With r²SCAN with HSE06 band edges, we obtain for F on the O site (FO) in 3R-copper scandium oxide (under the most favorable growth conditions for the defect) a formation energy at the VBM for charge state +1 of 0.28 eV, a formation energy at the VBM for charge state 0 of 2.92 eV and a formation energy at the VBM for charge state -1 of 5.58 eV.
With r²SCAN+rVV10 with HSE06 band edges, we obtain for O on the Te site (OTe) in B1 barium telluride (under the most favorable growth conditions for the defect) a formation energy at the VBM for charge state +2 of 1.57 eV, a formation energy at the VBM for charge state +1 of 2.59 eV and a formation energy at the VBM for charge state 0 of 1.74 eV.
Calculations on an O self-interstitial (O_i) in zircon-type scandium vanadate in I4_1/amd (under the most favorable growth conditions for the defect) with r²SCAN with HSE06 band edges yield a formation energy at the VBM for charge state +2 of 1.47 eV, a formation energy at the VBM for charge state +1 of 1.67 eV, a formation energy at the VBM for charge state 0 of 2.69 eV, a formation energy at the VBM for charge state -1 of 5.78 eV and a formation energy at the VBM for charge state -2 of 8.32 eV.
With r²SCAN with HSE06 band edges, we obtain for an O monovacancy (VO) in monoclinic strontium selenate (SrSeO4) in P2_1/c (Wyckoff position 4e at (0.41, 0.22, 0.12), chemical potentials fixed by the host's decomposition products) (remark: further charges may be stable) a formation energy at the VBM for charge state +2 of -2.87 eV, a formation energy at the VBM for charge state +1 of -1.35 eV and a formation energy at the VBM for charge state 0 of 0.21 eV.